First-principles data

* fluorinated wurtzite ZnO(10-10), with 11.9 F per nm², surface F atom (bonded to 3 Zn; 1.8 Å below the adsorbate-free surface's top heavy atom) beside reacted ClF3 (split into ClF2 (on O and Zn) and F (on Zn)), coverage 0.75 per nm²: r2SCAN+rVV10 (remark: the surface is metastable, as it has a lower form; other products may be lower) shortest F–Zn bond length 1.97 Å, largest bond length d(F–Zn) 2.06 Å